compound  symmetry  system  method  result
Sr3HfTi2O9  Cmmm  at 2 GPa  TPSS  calculated electronic band gap 2.37 eV
GeSnO4  Cmmm  fixed GeTiO4 cell  PBE0  calculated direct gap E_g,dir 3.932 eV